First-principles data

1. Al5 Ba1 Cu2 [Immm, No. 71]: r2SCAN second-order elastic constant C44 53.3 GPa, second-order elastic constant C55 59.2 GPa, second-order elastic constant C66 74.8 GPa
2. C11H9FN2O2 [P-1, No. 2]: r²SCAN+rVV10 second-order elastic constant C11 23.9 GPa, second-order elastic constant C12 10.6 GPa, second-order elastic constant C13 13.4 GPa, second-order elastic constant C22 34.9 GPa, second-order elastic constant C23 10.4 GPa, second-order elastic constant C33 20.7 GPa
3. Cs3 I4 Re3 S4 [Fm-3m, No. 225]: r²SCAN+rVV10 second-order elastic constant C11 22.8 GPa, second-order elastic constant C12 7.3 GPa, second-order elastic constant C44 8.1 GPa
4. ZnMo2O4 [P-1]: r²SCAN+U second-order elastic constant C44 68.7 GPa, second-order elastic constant C55 43.6 GPa, second-order elastic constant C66 44.2 GPa, second-order elastic constant C14 8.7 GPa, second-order elastic constant C15 5.7 GPa, second-order elastic constant C16 0.3 GPa